Computed values

We ran PBE on HfW2VN2 (space group P4mm) (at 2 GPa) and found that its N(E) within ~0.2 eV of E_F is 0.404 states/eV per atom. When LiCo3Fe3Ge4 (space group R3m) (-0.5% biaxial strain in the (11-20) plane) is calculated with PBE, the calculated band gap is 0.00 eV. We ran PBE on LuMn4Al8 (space group I4/mmm) (at 8 GPa) and found that its average volume per atom is 13.6 Å³/atom. We ran PBE+D3(BJ) on WMo3S5Se3 (space group Pm) (+3% uniaxial strain along [010]) and found that its longest S–neighbour distance in the first coordination sphere is 2.429 angstrom and its average transverse strain is -0.550 %. When LaIBr (space group P63mc) is calculated with PBE+D3(BJ) (remark: doubtful), the N(E) within ~0.4 eV of E_F is 0.876 states/eV per atom. We ran r²SCAN on TiNbO4 (space group I-4m2) and found that its net magnetic moment μ is 0.12 μ_B/atom. We ran SevenNet-0 (machine-learned potential) on Mg3SeTe2 (space group I-4m2) and found that its Voigt–Reuss–Hill shear modulus is 13.99 GPa, its aggregate Young's modulus Y (VRH) is 37.43 GPa, its elastic stiffness c11 is 61.79 GPa, its elastic stiffness c12 is 21.28 GPa, its elastic stiffness c13 is 32.00 GPa and its elastic stiffness c33 is 51.53 GPa. When ordered Sn0.25Ge0.75Te (space group Cm) (-1.2% biaxial strain in the (001) plane) is calculated with SCAN, the average volume per atom is 28.1 Å³/atom. We ran TPSS on BaNi2PAs (space group P4mm) (no spin) (remark: doubtful) and found that its N(E) within ~0.4 eV of E_F is 0.703 states/eV per atom. When ScInGa2O6 (space group R3) is calculated with PBE (remark: doubtful: it includes the strain energy of another functional's geometry), the E_form is -2.13 eV atom⁻¹. When ordered Ta0.75Nb0.25C (space group Pm-3m) (+0.8% biaxial strain in the (001) plane) is calculated with r²SCAN, the density of states at the Fermi level is 0.336 states/eV per atom. When Ta2O5 (tantalum(V) oxide) (space group Cmmm) (+2% biaxial strain in the (100) plane, other dimensions held) is calculated with HSE06@PBE, the calculated band gap is 3.91 eV. As measured, Ta2O5 (phase not stated) has a band gap of 4.0 eV (n-type).